Compound, Case, Method, Remark, Energy of the heaped or upright form less the flat-lying form [eV]
"a 5-atom Al cluster on Ru(0001), with a full layer of H in fcc hollows", unreacted with the surface, GGA-PBEsol, "the same calculation in r2SCAN+rVV10 missed its lab check; a larger cell may hold a lower, longer shape; rests on an intact structure that is metastable against reacting with the surface", 0.58
"a 3-atom Au cluster on bare cubic TaN(100), distorted", unreacted with the surface, r2SCAN+rVV10, "this method missed its lab check; the slab's magnetism may be an artefact; a soft, vacancy-free slab, unlike the real crystal", 1.04
5-atom iridium cluster on the bare (0001) face of β-Si₃N₄, no reaction with the surface, GGA-PBEsol, "the same calculation in r2SCAN+rVV10 missed its lab check; the surface is metastable, as it has a lower form; the flat form isn't level", 0.19
"a 4-atom Cu cluster on Si(100)-(2×1), with one NH2 and one H on each dimer, and every NH2 on the same side of the row", unreacted with the surface, r2SCAN+rVV10, this method missed its lab check; may include a change of the surface itself; an atom lies within the surface; rests on an intact structure that is metastable against reacting with the surface, -0.05
"5-atom W cluster on TiN(111), with a full layer of O in the places of the next N, and H on one O in three", no reaction with the surface, r2SCAN+rVV10, this method missed its lab check; rests on an intact structure that is metastable against reacting with the surface; an idealized termination; the flat form isn't level, -1.46
adsorbed Ni cluster of size n = 6 on Ta(110), no reaction with the surface, r2SCAN+rVV10, this method missed its lab check, 1.63
Cu_2 on single-layer MoS₂, no reaction with the surface, r2SCAN+rVV10, this method missed its lab check, 0.08
4-atom Ir cluster on single-layer hexagonal BN, no reaction with the surface, rev-vdW-DF2, "the same calculation in r2SCAN+rVV10 missed its lab check; the flat form may be barely stable, or a saddle; the flat form isn't level", -1.09
a 5-atom Ir cluster on bare α-Al2O3(0001), unreacted with the surface, r2SCAN+rVV10, this method missed its lab check; the program warned about an electronic state; the flat form isn't level, -0.21
adsorbed Ni cluster of size n = 5 on Cu(111), no reaction with the surface, r2SCAN+rVV10, this method missed its lab check, 0.15
a 3-atom Ir cluster on Mo(110), unreacted with the surface, RPBE, the same calculation in r2SCAN+rVV10 missed its lab check, 2.89
Au_2 on single-layer WS₂, no reaction with the surface, r2SCAN+rVV10, this method missed its lab check, -0.67
a 4-atom Ag cluster on Co(0001), unreacted with the surface, RPBE, the same calculation in r2SCAN+rVV10 missed its lab check, 0.44
adsorbed Au cluster of size n = 2 on W(110), no reaction with the surface, r2SCAN+rVV10, this method missed its lab check, 2.14
MgO(100)-supported Al_3 cluster (bare support), no reaction with the surface, r2SCAN+rVV10, this method missed its lab check, 0.02
Ir_6/α-cristobalite SiO₂(101) with 4.9 single Si–OH groups per nm², no reaction with the surface, r2SCAN+rVV10, this method missed its lab check; may include a change of the surface itself; rests on an intact structure that is metastable against reacting with the surface; the program warned about an electronic state; the flat form isn't level, -1.01
AlN(10-10)-supported Ag_3 cluster (bare support), no reaction with the surface, rev-vdW-DF2, "the same calculation in r2SCAN+rVV10 missed its lab check; the heaped form may be barely stable, or a saddle", 0.74
rhodium cluster (n = 6) on a bare monoclinic-phase HfO₂(-111) substrate, no reaction with the surface, HSE06+D3(BJ)//r2SCAN+rVV10, the same calculation in r2SCAN+rVV10 missed its lab check, -0.83
copper cluster (n = 3) on a bare alpha-phase MoO₃(010) substrate, no reaction with the surface, rev-vdW-DF2, the same calculation in r2SCAN+rVV10 missed its lab check; may include a change of the surface itself, 0.14
Sb_6 cluster adsorbed on bare tetragonal W₂N(001) adopting the β-Mo₂N structure, no reaction with the surface, RPBE, "the same calculation in r2SCAN+rVV10 missed its lab check; the surface is metastable, as it has a lower form", 1.65
GaN(10-10)-supported Ru_6 cluster (bare support), no reaction with the surface, r2SCAN+rVV10, "this method missed its lab check; a larger cell may hold a lower, longer shape; the flat form isn't level", 0.37
Sb_4 on single-layer WSe₂, no reaction with the surface, r2SCAN+rVV10 in VASP, this method missed its lab check, -1.63
a 6-atom W cluster on monolayer 1T-HfS2, unreacted with the surface, r2SCAN+rVV10, this method missed its lab check; rests on an intact structure that is metastable against reacting with the surface; the flat form isn't level, -2.91
Mo_4 on single-layer MoTe₂, no reaction with the surface, GGA-PBEsol, the same calculation in r2SCAN+rVV10 missed its lab check, -0.75